N12-SX run on ordered Zr0.5Ti0.5PdSi (I-4, tetragonal) finished: calculated band gap = 0.00 eV
hybrid DFT (HSE06) run on BiIrO8Tl2 (Cmmm, orthorhombic) finished: largest spin moment on one atom = 1.194 μB
TASK run on BaFeO6ScSr (F-43m, cubic) (remark: not the ground state) finished: net moment = 0.30 μB/atom
DFT-LDA run on CrPd6Y (P4/mmm, tetragonal) (remark: not the ground state) finished: volume = 14.9 Å³/atom